Calculated properties

Formula; Symmetry; Case; Theory; Result
Hf2TiCrC4; C2/m; (010)-oriented surface, 6.3 Å film; HSE06; net magnetization 0.17 Bohr magnetons per atom
V3AlC2; P63/mmc; B on the C site, 1 in 16; PET-OMat-S (machine-learned potential); energy of substitution 0.43 eV